formula; space group; system; functional; remark; isotropic HFCC for lanthanum-139 [MHz]; anisotropic HF constant b of ¹³⁹La (defined by A∥ = a + 2b) [MHz]
hexagonal La2O3; P-3m1; Sb on La's site, charge -1, spin 1/2, about Cs symmetry, nucleus: La with 7 O at 2.34 to 2.77 Å, 4.03 Å from the atom with the most spin, mean of 2 alike; PBEsol on HSE06 geometries; "this charge is never the stable one; the isotropic part lacks core polarization"; 24.3; 3.29